Calculations on a Zn-for-Ga substitution (next to 1 P and 3 Sb) in Ga4Al2P3Sb3 in Pm, no. 6 (substitution level 1/8) with r²SCAN+D4+SOC yield a substitution energy of 0.4 eV.
With LDA (VWN), we obtain for Sc2InN3 in I4/mmm a calculated band gap of 0.4 eV.
With optB88-vdW, we obtain for the (110) surface of NaPbIrH6 in F-43m (5.2 Å film) (remark: doubtful: it includes the strain energy of another functional's geometry) a surface energy of 0.3 J/m2.
With r²SCAN+D3(BJ), we obtain for sodium zirconium chloride in R-3, no. 148 a formation energy of -2.2 eV/atom. Measurements on Na2ZrCl6 (P-3m1) find a formation enthalpy of -1835 kJ/mol, or -2.113 eV/atom (298 K).
With GGA-PBEsol, we obtain for Cs4MgAs2 in R-3m a shear modulus (Hill average) of 5.06 GPa, a Young's modulus (Hill average) of 13.31 GPa, an elastic constant C11 of 20.56 GPa, an elastic constant C12 of 8.18 GPa, an elastic constant C13 of 5.87 GPa and an elastic constant C33 of 27.49 GPa.
Calculations on CoPbO6At in P312, no. 149 with M06-SX (remark: doubtful) yield a calculated widest gap near the Fermi level of 1.525 eV.
Calculations on a Ge-for-Sb substitution in SrCu2SnSb2 in P-3m1, no. 164 (substitution level 1/8) with r²SCAN yield a lattice constant a of 4.429 Å, a lattice constant c of 8.684 Å, a mean distance from the doped site to its 3 nearest neighbours of 2.436 Å and a change in volume per atom of -0.952 %.
Calculations on a (100) film of YZrAs (about 8 Å thick (on the ordered crystal's own axes)) with HISS yield a density of states within about 0.2 eV of the Fermi level of 0.849 states/eV per atom.
Calculations on HgZn4S2Te3 in R3m with r²SCAN+rVV10 yield a formation energy of -0.5 eV/atom.
Calculations on the (100) surface of In5N2PAs2 in Imm2, no. 44 (film thickness 5.9 Å) with HSE yield a calculated smallest direct gap of 1.478 eV.
Calculations on a sheet of Sn2PtSe6 in R-3, no. 148 (1 monolayer) with DFT-LDA yield an ionization potential of 6.2 eV.
With r²SCAN, we obtain for the (10-11) surface of Hf2CN4 in P-3m1, no. 164 (film thickness 8.5 Å) a calculated smallest direct gap of 3.259 eV.
With HSE, we obtain for Se substituting for P (site 1 of 4) in In3GaP2As2 in R3m (1 in 12) a calculated widest gap near the Fermi level of 0.430 eV and a calculated gap between filled and empty levels of 0.000 eV.
Calculations on Fe5PtPd4 in P4/mmm, no. 123 with HISS yield a magnetic moment of 1.8 μB/atom.
With AM05, we obtain for a neutral S self-interstitial in BiSF in P63mc, no. 186 (relative to the pure elements, supercell of 24 atoms) (remark: doubtful: it includes the strain energy of another functional's geometry) a formation energy of 1.1 eV.
With DFT-LDA, we obtain for a sheet of SiBiTe3 in R-3, no. 148 (2 monolayers) an ionization potential of 5.1 eV.
With HISS+SOC, we obtain for the (010) surface of Au3Sb2 in Pbam, no. 55 (film thickness 12.6 Å) (remark: doubtful) a density of states within about 0.2 eV of the Fermi level of 0.305 states/eV per atom.
With rev-vdW-DF2, we obtain for HfZrTi6Ge4 in Amm2, no. 38 a density of states within about 0.4 eV of the Fermi level of 0.971 states/eV per atom.
Calculations on V2OF4 in C2/c with HSE yield a magnetic moment of 0.6 μB/atom.
Calculations on N substituting for O in La3SeO3 in R-3 (16.7% N) with GGA-PBEsol yield a net spin moment of the cell of 1 μB and a largest spin moment on one atom of 0.026 μB.
With HISS, we obtain for the (010) surface of RbCl2F in Cm, no. 8 (film thickness 9.2 Å) (remark: doubtful: it includes the strain energy of another functional's geometry) a surface energy of 0.1 J/m2.
With r²SCAN, we obtain for a vanadium-for-Si substitution in triiron silicide in Fm-3m, no. 225 (substitution level 1/8) (remark: doubtful) a density of states within about 0.4 eV of the Fermi level of 0.739 states/eV per atom, a spin polarisation near the Fermi level of -40.88 %, a net spin moment of the cell of 51.44 μB and a largest spin moment on one atom of 2.729 μB.
With HSE, we obtain for the (110) surface of CoCu3Al in I4mm, no. 107 (film thickness 7.5 Å) (remark: doubtful: the result may owe much to the strain of another method's geometry) a largest spin moment on one atom of 2.264 μB.
Calculations on Ca3Mg2In3 in Immm, no. 71 with r²SCAN yield a density of states within about 0.2 eV of the Fermi level of 0.375 states/eV per atom.